First-principles data

rhombohedral Li4InRh3O8 (R-3m, rhombohedral)
functional: r²SCAN
electron effective mass in the ab plane: 1.2 m_e
electron effective mass along the c axis: 1.4 m_e

orthorhombic NbV2Si (Cmcm, orthorhombic)
functional: r²SCAN
main component V_zz of the EFG tensor at Nb: 6.12 ×10²¹ V/m²
EFG asymmetry parameter η at the Nb site: 0.63
Nb NQCC (absolute value): 47.4 MHz
position of the highest-frequency peak in the niobium NQR spectrum: 7.63 MHz
main component V_zz of the EFG tensor at V: -2.49 ×10²¹ V/m²
EFG asymmetry parameter η at the V site: 0.51

C8H8Br2O (P21)
functional: r2SCAN+rVV10
average net Bader charge per C atom: 0.05 e
average net Bader charge per H atom: 0.12 e
average net Bader charge per O atom: -1.21 e
average net Bader charge per Br atom: -0.08 e

monoclinic Yb2Zr4O11 (Cm, monoclinic)
functional: r²SCAN
minimum zirconium–oxygen bond distance d_min: 2.09 Å
minimum ytterbium–oxygen bond distance d_min: 2.18 Å